First-principles data

With r²SCAN, we obtain for tetragonal ordered ZnSe0.25S0.25Te0.5 (I-4, No. 82) an excess enthalpy over a mechanical mixture of I-42d Zn2SeTe and I-42d Zn2STe of 1.221 meV per atom.